First-principles data

The neutral nitrogen vacancy (V$_\text{N}$) (site 2 of 2) in NaAgN$_{2}$O$_{4}$ (space group Fdd2, No. 43) (32-atom cell, μ$_{i}$ = μ$_{i}$(pure element)) was studied in mBEEF (remark: doubtful: it includes the strain energy of another functional's geometry), where its E$_{f}$ equals 1.12 eV.
Within PET-MAD-S 1.6 (machine-learned potential), CaPtAuAl$_{2}$ (space group Fmm2, No. 42) is found to have a bulk elastic modulus of 94 GPa.
A magnesium substitutional on manganese (Mg$_\text{Mn}$) in θ-MnN (1 out of 16) was studied in DFT (PBEsol), where its substitution energy E$_{sub}$ equals -1.23 eV.
the (001) Lu$_{5}$Ir$_{2}$ surface (space group C2/c, No. 15) (10.4 Å thin film) was studied in BLYP, where its work function φ equals 2.45 eV.